Computed values

Task: estimate the r2SCAN+rVV10 result for free-standing monolayer h-BN with a four-atom hole (one N and its three neighbours) whose 6 rim atoms each carry one H, plus one adsorbed Mn atom (where the adatom comes to rest).
Answer: r_min(Mn–H) 3.32 Å